intermetallic W2ReMoSn2 in Cmcm by HSE06 -> electronic DOS in a window of about ±0.4 eV centered on the Fermi energy 0.338 states/eV per atom
magnesium scandium bromide MgSc2Br6 in C2/m by rev-vdW-DF2 -> electronic DOS in a window of about ±0.4 eV centered on the Fermi energy 0.509 states/eV per atom
Y6GeTe3Se2 in C2/m, Te-site I (site 1 of 2), 1 out of 9 by PBEsol -> electronic DOS in a window of about ±0.4 eV centered on the Fermi energy 0.410 states/eV per atom
intermetallic Yb5Ag3 in Fmmm, neutral N interstitial defect, simulation box of 32 atoms by MGGAC -> electronic DOS in a window of about ±0.4 eV centered on the Fermi energy 0.526 states/eV per atom
antiperovskite Fe3PtN by SCAN -> electronic DOS in a window of about ±0.4 eV centered on the Fermi energy 0.703 states/eV per atom, spin polarisation near the Fermi level -74.15 %, largest atomic spin magnetic moment 2.850 μ_B
molybdenum gallium carbide Mo2GaC in R3m by PBEsol -> electronic DOS in a window of about ±0.4 eV centered on the Fermi energy 0.557 states/eV per atom
Nb5Se4 in I4/m, Sn substituting for Nb (12-fold site), 1 in 15 by r²SCAN+SOC -> electronic DOS in a window of about ±0.4 eV centered on the Fermi energy 0.558 states/eV per atom
LaFeCN in P4/nmm, Fe-site Co, 1 out of 8 by r²SCAN-L -> electronic DOS in a window of about ±0.4 eV centered on the Fermi energy 0.369 states/eV per atom
Nb4NiAs in P4/mcc, neutral As-on-Ni antisite, 24-atom cell by r²SCAN+rVV10 -> electronic DOS in a window of about ±0.4 eV centered on the Fermi energy 0.748 states/eV per atom
intermetallic Mn2FeCo in Pmm2, Mn-site Re (next to 2 Co, 4 Fe and 6 Mn), 1 out of 16 by GAM -> electronic DOS in a window of about ±0.4 eV centered on the Fermi energy 1.310 states/eV per atom
Y3CuAl3 in P-1 by r²SCAN+SOC -> electronic DOS in a window of about ±0.4 eV centered on the Fermi energy 0.738 states/eV per atom
Ga6N3P2As in Pm, neutral Li interstitial, 24-atom cell by r²SCAN -> electronic DOS in a window of about ±0.4 eV centered on the Fermi energy 0.119 states/eV per atom
L21 Co2MnGa, Mn-site Pd, 1 out of 8 by r²SCAN -> electronic DOS in a window of about ±0.4 eV centered on the Fermi energy 0.823 states/eV per atom, spin polarisation near the Fermi level -10.29 %, largest atomic spin magnetic moment 3.056 μ_B
intermetallic Ta6PdPt in Pm-3 by N12-SX (remark: doubtful: the average over energy may be far from the value at the Fermi level itself, and can even change the other way) -> electronic DOS in a window of about ±0.4 eV centered on the Fermi energy 0.730 states/eV per atom
tantalum molybdenum nitride TaMo4N5 in Amm2, neutral missing N atom (site 2 of 5), simulation box of 50 atoms by HSE06 -> electronic DOS in a window of about ±0.4 eV centered on the Fermi energy 0.389 states/eV per atom
vanadium molybdenum nitride V3Mo5N8 in P2/m by r²SCAN -> electronic DOS in a window of about ±0.4 eV centered on the Fermi energy 0.363 states/eV per atom
PtSbAs in P21/c by PBEsol -> electronic DOS in a window of about ±0.4 eV centered on the Fermi energy 0.215 states/eV per atom
Ga3Al2N4P in Cm, Ga-site Pb (next to 4 N), 1 out of 9 by LDA -> electronic DOS in a window of about ±0.4 eV centered on the Fermi energy 0.121 states/eV per atom
intermetallic Ca2PdCuAl4 in Amm2 by rev-vdW-DF2 -> electronic DOS in a window of about ±0.4 eV centered on the Fermi energy 0.397 states/eV per atom
Hf4FeIr3 in I4/mmm, neutral Ir-on-Hf antisite, 32-atom cell by PBEsol -> electronic DOS in a window of about ±0.4 eV centered on the Fermi energy 0.722 states/eV per atom, spin polarisation near the Fermi level 2.41 %, largest atomic spin magnetic moment 1.673 μ_B
silver thallium sulfide AgTlS2 in C2/m by r²SCAN -> electronic DOS in a window of about ±0.4 eV centered on the Fermi energy 0.397 states/eV per atom
intermetallic Nb5AlSn2 in C2/c, Nb-site Hf (15-fold site), 1 out of 20 by PBEsol (remark: doubtful: the cells may differ in a second way, such as a distortion that only some of them made, so their differences needn't come from the stated change) -> electronic DOS in a window of about ±0.4 eV centered on the Fermi energy 0.645 states/eV per atom
intermetallic CaYPd6 in P-6m2, neutral Ca antisite on the Y site, simulation box of 48 atoms by TM -> electronic DOS in a window of about ±0.4 eV centered on the Fermi energy 0.767 states/eV per atom
zirconium carbide Zr3C2 in Immm by LDA -> electronic DOS in a window of about ±0.4 eV centered on the Fermi energy 0.504 states/eV per atom